We ran ωB97M-V//ωB97X-D3(BJ) on gaseous WOS2 (name: oxodisulfidotungsten) and found that its energy change on relaxation and rearrangement of the cation after vertical ionization is -0.25 eV and its negative-ion energy change on relaxing from the neutral's geometry is -0.39 eV. We ran G0W0@r²SCAN + r²SCAN relaxation energies on boron in an interstitial position (B_i) in wurtzite AlN (remark: a lower state may be missing; an unsure finite-size correction; the host's gap may be too narrow; not converged with the cell's size; not checked against measurements) and found that its (+2/+3) defect level above the top of the valence band is 2.66 eV.